First-principles data

Y6InAs2Te3 (C2/m) by r²SCAN+rVV10 → computed band gap 0.00 eV